First-principles data

crystal & symmetry & case & method & theoretical bandgap energy [eV] \\
\hline
PtZr6Sb2 & P-62m, No. 189 & - & rev-vdW-DF2 & 0.00 \\
CdZnS2 & P-4m2 & at 1 GPa & DFT-HSE06 & 2.61 \\
TlSiP & R3m & - & DFT (LDA) & 0.00 \\
MgHgSi2Sb4 & I-4 & - & HSE12s & 0.89 \\